DFT results

formula & symmetry & theory & remark & result & lab value \\
\hline
Mn$_{2}$GeIrO$_{6}$ & R3 & r2SCAN+U & - & max. atomic moment 4.06 Bohr magnetons; saturation magnetic polarisation J$_{s}$ 0.97 T; abs(P(E$_{F}$)) 100 %; ferromagnetic stabilization energy relative to the lowest competing magnetic order 8.1 meV per magnetic atom & - \\
Zn$_{4}$Au$_{5}$Pd$_{2}$Sc$_{3}$ & R$\bar{3}$m & r2SCAN & - & net magnetic moment μ 0.00 μB/atom & - \\
BiBa$_{3}$Cl$_{3}$ & Pm$\bar{3}$m & r2SCAN+rVV10 & - & E$_{form}$ -2.22 eV atom⁻¹ & - \\
USbSe & P4/nmm & the free ion's multiplets & - & free-ion μ$_{eff}$ of the f ion at 300 K 3.8 Bohr magnetons & - \\
tetragonal Ruddlesden–Popper Mn$_{2}$Ca$_{3}$O$_{7}$ & - & r2SCAN linear response, Monte Carlo & - & T_N (linear response) 128 K & Mn2Ca3O7 (Cmc21): Néel temperature 120 K \\
Ni$_{2}$Sr$_{3}$O$_{6}$ & C2/m & r2SCAN+U & the magnetic order is undecided & max. atomic moment 1.18 Bohr magnetons; saturation magnetic polarisation J$_{s}$ 0.16 T; abs(P(E$_{F}$)) 97 %; ferromagnetic stabilization energy relative to the lowest competing magnetic order 1 meV per magnetic atom & - \\
BaCdAs & C2/m & r2SCAN & - & volume per atom 31.4 A^3/atom & - \\
Cs3CrO4Cl & I4/mcm & r2SCAN & - & volume per atom 26.5 A^3/atom & - \\
Ti$_{4}$Fe$_{9}$Mg$_{3}$O$_{24}$ & P1 & r2SCAN+U & - & mass density 4.66 g cm⁻³; energy relative to the most stable decomposition products 45 meV/atom & - \\
Fe$_{3}$LiAs$_{2}$ & P4mm & r2SCAN & - & E$_{form}$ -0.23 eV atom⁻¹ & - \\
NbAuI$_{6}$ & C2/m & r2SCAN+rVV10 & - & volume per atom 37.8 A^3/atom & - \\
LaTlTe$_{2}$ & R$\bar{3}$m & r2SCAN+rVV10 & - & volume per atom 37.3 A^3/atom & - \\